Ti2N (#136), I in an interstitial position (I(i)), under 1 bar of I2, if no compound forms by PBEsol on rescaled r2SCAN geometries (remark: not checked against measurements; the lowest interstitial has a host atom off its site, which may take a high barrier to reach; in the undisturbed crystal it would dissolve less, bind to vacancies more strongly and perhaps move faster; the small cell strains the interstitial, raising its energy) -> log10 of the solubility in I atoms per host atom (100 °C) -89.8, log10 of the solubility in I atoms per host atom (400 °C) -51.9, log10 of the solubility in I atoms per host atom (800 °C) -34.3